Ag2AsOF5 (Imm2), +1% biaxial strain in the (001) plane | PBEsol | mean atomic volume: 17 Å³ per atom
Ni$_{2}$Rh$_{4}$TaW (C2) | PBEsol | mean atomic volume: 13 Å³ per atom